Simulation summary

Compound, Case, Theory, Remark, Result
amorphous SiO2 with 4.1 OH per nm², "reaction OH* + MeSO3H → O3SMe* + H2O (MeSO3H = methanesulfonic acid), 1.45 nm² cell", r2SCAN+rVV10, this method missed its lab check on barriers; one patch of a glass that a learned potential made; the slab has a lower form, activation barrier (from the adsorbed state) 0.64 eV; transition-state energy (relative to the separated reactants) -0.60 eV
otherwise H-covered Si(001)-2×1 with rebonded SB steps, "reaction PH3(g) → PH2* + H* (dissociative adsorption) at two neighbouring rebonded atoms at a step's foot (bare Si and bare Si), 4.73 nm² cell", HSE06-D3(BJ)//r2SCAN+rVV10, r2SCAN+rVV10 missed its lab check on barriers, activation barrier (from the adsorbed state) 0.06 eV; transition-state energy (relative to the separated reactants) -1.07 eV; reverse barrier 1.62 eV
amorphous Si₃N₄ with 4.3 NH₂ and 4.3 NH per 100 Å² of surface, "reaction MeSH → SMe* + H* (by S-H scission, opening one of the surface's Si-N bonds; MeSH = methanethiol), 1.16 nm² cell", HSE06-D3(BJ)//r2SCAN+rVV10, r2SCAN+rVV10 missed its lab check on barriers; its edge-sharing tetrahedra may be unusually reactive; one patch of a glass that a learned potential made; the slab has a lower form, activation barrier (from the adsorbed state) 0.75 eV; transition-state energy (relative to the separated reactants) 0.05 eV
"Si₀.₅Ge₀.₅(100) surface with OH on the Si atom and H on the Ge atom of every dimer, on alternating sides of the dimer row", "etch step (*Ge)(*GeH)(*Si)Si(OH) + HF(g) + H2O(g) → (*GeH)(*Si)SiF(OH) + *GeH + H2O(g) (HF breaking the Si-Ge back bond, with H2O as the proton's relay), at the Si that starts bonded to O at 1.66, Si at 2.36, Ge at 2.39 and Ge at 2.47 Å, whose 2.39 Å bond breaks, 1.22 nm² cell", HSE06-D3(BJ)//r2SCAN+rVV10 with a ωB97M-V cluster correction, r2SCAN+rVV10 missed its lab check on barriers; one random arrangement of the alloy, activation barrier (from the adsorbed state) 2.24 eV; transition-state energy (relative to the separated reactants) 1.12 eV; reverse barrier (from the adsorbed products) 2.29 eV
Mo(110) with 5.4 Cl per nm² on its terrace, "etch step *MoCl4 + *Cl → MoCl5(g) (the Mo is an adatom, and takes Cl from the terrace), 1.12 nm² cell", rev-vdW-DF2//r2SCAN+rVV10, not checked against measurements, activation barrier 0.77 eV; reverse barrier (from the adsorbed products) 0.50 eV
Ge(111) surface covered with adsorbed hydrogen, "reaction SnH4(g) + H* → SnH3* + H2(g) (exchange with a surface group; the two bonds swap partners) at a surface Ge atom, 1.25 nm² cell", RPBE//r2SCAN+rVV10, not checked against measurements, "activation barrier (from the adsorbed state) 1.60 eV; transition-state energy (relative to the separated reactants) 1.71 eV; overall barrier (largest rise from any state to a later one, desorption included) 1.71 eV"
amorphous HfO2 with 6.7 OH per nm², "reaction MoF6 → MoF5* + F* (with one of the surface's O pulled off it and onto the Mo in the product's settled form), 1.19 nm² cell", optB88-vdW//r2SCAN+rVV10, r2SCAN+rVV10 missed its lab check on barriers; a higher saddle may lie on the way; includes a rearrangement of the surface; one patch of a glass that a learned potential made; other bonds change too, activation barrier (from the adsorbed state) 0.56 eV
otherwise H-covered 4H-SiC(0001), "reaction BH2* → BH* + H* (decomposition of an adsorbed fragment; the group's H moves to a surface Si atom that is two bonds from its site) at two neighbouring top atoms (Si-BH2 and bare Si), 0.98 nm² cell", ωB97M-V//r2SCAN+rVV10 with a CCSD(T) cluster correction, r2SCAN+rVV10 missed its lab check on barriers, activation barrier 0.71 eV; reverse barrier 0.30 eV
clean Cu(111), "reaction MoF6 → MoF5* + F*, 0.88 nm² cell", RPBE//r2SCAN+rVV10, r2SCAN+rVV10 missed its lab check on barriers, activation barrier (from the adsorbed state) 1.74 eV; transition-state energy (relative to the separated reactants) 1.76 eV
OH-terminated amorphous Al₂O₃ (7.2 OH nm⁻²), "reaction SiMe2(tBu)(NMe2) → SiMe2(tBu)* + NMe2* (SiMe2(tBu)(NMe2) = (tert-butyl)(dimethylamino)dimethylsilane), 1.11 nm² cell", ωB97M-V//r2SCAN+rVV10, r2SCAN+rVV10 missed its lab check on barriers; a lower path may exist; one patch of a glass that a learned potential made; other bonds change too; the slab has a lower form, activation barrier (from the adsorbed state) 2.01 eV; transition-state energy (relative to the separated reactants) 0.91 eV
bare (100) face of TiN, "reaction [CH3O]* + Ru(EtCp)(dmpd) → dmpd* + [CH3O]Ru(EtCp) (Ru(EtCp)(dmpd) = (2,4-dimethylpentadienyl)(ethylcyclopentadienyl)ruthenium) at a full inhibitor layer of trimethoxy(propyl)silane (bound by Si(nPr)(OMe)3 → SiC5H13O2* + CH3O*; 1.7 per nm²), 1.78 nm² cell", r2SCAN+rVV10, "not checked against measurements; from a constrained structure, not a true saddle; its electronic state is in doubt", activation barrier (from the adsorbed state) 5.08 eV
"Cu₂O(100) with bridging OH at an areal density of 5.6/nm², standing in for copper's native oxide", "reaction Hf(NO3)4 → Hf(NO3)3* + NO3*, 1.43 nm² cell", rev-vdW-DF2//r2SCAN+rVV10, r2SCAN+rVV10 missed its lab check on barriers, activation barrier (from the adsorbed state) 1.34 eV; transition-state energy (relative to the separated reactants) -0.09 eV
2×1 reconstruction of the clean Ge(001) surface, "reaction As (second layer) + Ge (top layer) → As (top layer) + Ge (second layer) (direct exchange between the top two layers; the two bonded atoms swap places directly, with no adatom or vacancy to help), 2.56 nm² cell", rev-vdW-DF2//r2SCAN+rVV10, not checked against measurements, activation barrier 1.04 eV; reverse barrier 1.39 eV
clean SrO-terminated (001) surface of tetragonal SrTiO₃, "etch step *OH + *OH → *O + H2O(g) (H2O forming from OH and a neighbouring OH; once the site has reacted with 2 HBr), 1.21 nm² cell", ωB97M-V//r2SCAN+rVV10, not checked against measurements; a higher saddle may lie on the way; the initial surface may have a lower form; the saddle covers only a later part of the step, "activation barrier 0.48 eV; overall barrier (largest rise from any state to a later one, desorption included) 1.47 eV"
"GaN(0001) (0.75 ML OH + 0.25 ML H₂O, occupying all Ga top sites)", "etch step *Ga + *OH + HCl(g) → *Ga-Cl + H2O(g) (HCl turning OH into H2O), 1.05 nm² cell", ωB97M-V//r2SCAN+rVV10, "not checked against measurements; a higher saddle may lie on the way; other bonds change too; the polar slab has an unscreened field; the saddle covers only a later part of the step; the saddle may be that of another motion; the surface is metastable, as it has a lower form", activation barrier (from the start of the path) 0.05 eV; transition-state energy (relative to the separated reactants) -0.37 eV